First-principles data

Calculations on O6Pb2TiZr (space group I4mm, #107) with DFT (LDA) yield a ΔHf of -2.8 eV/atom.
Calculations on AsNi2SbZn2 (space group P4mm, #99) (under uniaxial strain of -1.5% in the [001] direction, other dimensions fixed) with DFT-PBEsol yield a lowest zone-centre optic mode frequency (negative when imaginary) of 92.61 1/cm.